Computed values

We ran transition-state theory on optB88-vdW//r²SCAN+rVV10 on the reaction O-H* + MoO2(acac)2 → O-MoO(OH)(acac)2* (MoO2(acac)2 = bis(acetylacetonato)dioxomolybdenum) on amorphous WO₃ with an OH density of 4.1 nm⁻², as a model of native W oxide (surface cell area 1.46 nm², p = 10 Pa) (remark: r2SCAN+rVV10 missed its lab check on sticking probabilities; a lower path may exist; one patch of a glass that a learned potential made; the product can fall back, so it assumes a further step that takes 1 s; with estimated vibrations) and found that its log10 of the net rate per site in s⁻¹, ignoring competing reactions (150 °C) is -10.8, its log10 of the net rate per site in s⁻¹, ignoring competing reactions (250 °C) is -9.6, its log10 of the net rate per site in s⁻¹, ignoring competing reactions (350 °C) is -10.7 and its log10 of the net rate per site in s⁻¹, ignoring competing reactions (450 °C) is -11.7.
We ran HSE06 on Mn at the Al position (Mn(Al)) in sapphire (aluminum(III) oxide) (most favourable atomic arrangement for each defect charge) (remark: not checked against measurements) and found that its transition level above valence band (+1/0) is 2.70 eV, its pressure coefficient of the transition level's height above the valence band (+1/0) is 17 meV/GPa and its pressure coefficient of the transition level's depth below the conduction band (+1/0) is 34 meV/GPa.
We ran PBE0-D3(BJ)/SMD//B3LYP-D4 on the aqueous oxidation of the Ge-Ge bond of Ge(SiH3)2(OH)-GeH3 (a cluster model of SiGe) by HO2⁻ (+3 explicit H₂O, c(etchant) = 1 mol/L, stepwise oxidation, alternative to the most favorable path found) (remark: this method missed its lab check; ωB97M-V's barriers for Ge and SiGe are far above those from measured etch rates) and found that its Gibbs energy barrier at 25 °C (largest rise from the reactants or any minimum reached first) is 72.4 kJ/mol.
When an O atom (of a hydroxyl; neighbours Zn at 2.13 Å (which has 4 O), In at 2.20 Å (6 O), In at 2.20 Å (5 O); H at 0.980 Å; 0.98 Å from the defect) at an O vacancy holding two H (charge +2; as one H on metal and a hydroxyl; the missing O was bonded to 2 In and 1 Ga; nearest metals Ga at 1.9 Å, In at 2.0 Å, In at 2.3 Å, Ga at 3.3 Å and Zn at 3.6 Å) in amorphous InGaZnO₄ generated with a cooling rate of 3 K/ps is calculated with LAK ΔSCF on r²SCAN geometries (remark: a learned potential made the glass; without the cell's charged background, about 0.2 eV higher per unit of positive charge), the core-level O 1s binding-energy shift (relative to its element's mean in the defect-free film) is 2.06 eV.
When one F atom replacing one O atom in amorphous In-Zn oxide (In:Zn atomic ratio 2:1) (O site originally coordinated by four In atoms at 2.05, 2.10, 2.20 and 2.34 Å) is calculated with HSE06 (remark: a learned potential made the glass; not checked against measurements; one site in one model), the reaction energy of filling the O vacancy (negative if favourable) (from ½F2, charge 0 when empty and +1 when filled, Fermi level at the conduction band minimum) is -5.10 eV and the reaction energy of filling the O vacancy (negative if favourable) (from ½F2, charge +2 when empty and +1 when filled, Fermi level at the conduction band minimum) is -3.42 eV.
We ran LDA on tetragonal (P42/nmc) HfO2 with Te on 3.12% of the cation sites (stress-free, one quasi-random Hf31TeO64 cell) (remark: the same calculation in r2SCAN+rVV10 missed its lab check) and found that its energy relative to the polar Pca21 phase is 73.7 meV per formula unit.
When MoF₆ adsorbed at the a-Si₃N₄ surface with 4.3 nm⁻² NH₂ and 4.3 nm⁻² NH (intact molecule, surface coverage 0.86 nm^-2) is calculated with rev-vdW-DF2//r²SCAN+rVV10 (remark: not checked against measurements; the gap nearly closes, so it's sensitive to the cell and method; one small patch, and a learned potential made the glass; the surface is metastable, as it has a lower form; at best metastable, as a reacted form is lower in r2SCAN+rVV10), the adsorption energy (negative if bound) is -0.95 eV.
When the P–vacancy complex (P(C)–V(Si)) in 4H-carborundum (Si_h–C_k site pair, total magnetization 1 μ_B (q = 0) and 0 μ_B (q = -1)) is calculated with DD-r²SCAN (remark: the same atoms are lower as another defect; the spin is unsure; it has rearranged away from the named sites), the mass-weighted displacement ΔQ between the charge states (0/-1) is 6.83 amu^½ Å and the largest displacement of an atom between the charge states (0/-1) is 0.99 Å.